DFT results

the aqueous deprotonation step [Ta(C6H5O7)(OH)3]⁻ → [TaO(C6H5O7)(OH)2]²⁻ + H⁺ (ligand, in any protonation state: citrate) was studied in ωB97M-V/SMD//B3LYP-D4 with 12 explicit outer waters (remark: this method missed its lab check; the method's mean absolute error on like measurements is 1.6 log units), where its −log Ka at 25 °C equals 6.2 and its standard reaction free energy ΔG° at 25 °C equals 35.1 kJ mol⁻¹.
Within r2SCAN+rVV10//rev-vdW-DF2, the reaction WBr5* + Si* -> WBr4* + SiBr* on silicon-terminated tetragonal WSi2(112) precovered with 14.5 Si/nm² (surface cell area 1.24 nm²) (remark: the same calculation in rev-vdW-DF2 missed its lab check on clean surfaces' barriers; the surface itself rearranges; the search may have missed a lower arrangement of the layer; only an estimate, as no saddle converged) is found to have a difference in gas-referenced transition-state energy between the covered and clean surfaces (covered − clean) of 0.65 eV.